With transition-state theory on rev-vdW-DF2//r²SCAN+rVV10, we obtain for the etch step (*O)2SiF2 + SF4(g) → (*O)SiF3 + *OSF3 (SF4 breaking the Si-O back bond; once the site has reacted with 1 HF) on amorphous SiO2 with a surface OH density of 4.1 nm⁻² (1.45 nm² slab cell, reaction at the Si with starting bonds of 1.57 and 1.58 Å to F and 1.59 and 1.61 Å to O, of which the 1.61 Å one is cleaved) (remark: r2SCAN+rVV10 missed its lab check on barriers; a higher saddle may lie on the way; a lower path may exist; one patch of a glass that a learned potential made; one site of one small amorphous model; the surface is metastable, as it has a lower form) a log₁₀ of the barrier-crossing rate (s⁻¹ per free site) from the gas phase at 25 °C and 1 Torr of -1.7, a log₁₀ of the barrier-crossing rate (s⁻¹ per free site) from the gas phase at 250 °C and 1 Torr of -0.8, a log₁₀ of the barrier-crossing rate (s⁻¹ per free site) from the gas phase at 600 °C and 1 Torr of -0.1, a log10(k/s⁻¹) for barrier crossing from the adsorbed state at 25 °C of 0.6, a log10(k/s⁻¹) for barrier crossing from the adsorbed state at 250 °C of 5.1 and a log10(k/s⁻¹) for barrier crossing from the adsorbed state at 600 °C of 7.5.
With RPBE at r²SCAN's lattice, we obtain for the carbon-gallium pair (C(N)–Ga(Al)) in AlN (charge -1, C3v symmetry, atom: the defect's C, with 3 Al and 1 Ga as neighbours) a highest single-atom vibrational wavenumber with all other atoms frozen of 771 cm^-1.
Calculations on an O atom (bonded to 1 In, 1 Ga and 2 Zn at 1.96 to 2.32 Å) in amorphous In-Ga-Zn-O (In:Ga:Zn = 3:2:1) (pristine structure from quench run 3) with r²SCAN with semicore states (remark: such values missed their lab check; a learned potential made the glass) yield a C_Q (e²qQ/h) of ¹⁷O of -1.49 MHz.
With r2SCAN, we obtain for a Ga atom (with a share of the trapped electrons; neighbours O at 1.79, 1.91 and 2.03 Å; nearest metal Ga at 2.43 Å; 1.8 Å from the defect) at an O vacancy (charge 0; the missing O was bonded to 1 In and 2 Ga; nearest metals Ga at 1.3 Å, Ga at 1.8 Å, In at 2.4 Å, Ga at 3.3 Å and Ga at 3.6 Å) in In-Ga-O in the amorphous phase (In:Ga at. ratio 1:5) (remark: not checked against measurements; a learned potential made the glass; with the core hole its sign may differ) an initial-state Ga 1s core-level shift (CLS) from the mean Ga binding energy in the defect-free film of -0.58 eV and an initial-state ΔBE(Ga 1s) vs. the same atom without the defect of -0.13 eV.